According to r2SCAN+rVV10, a surface Ti atom (bonded to 5 N, and to Si of the adsorbate; level with the adsorbate-free surface's top heavy atom) beside reacted SiH2Cl2 (split into ClH2Si (on Ti) and Cl (on Ti)) on TiN(100) (clean surface) (coverage 0.86 per nm²) (remark: other products may be lower) has a shortest bond length Ti-N of 2.11 Å, a longest bond length Ti-N of 2.14 Å and a bond length Ti-Si (to the adsorbate) of 2.63 Å.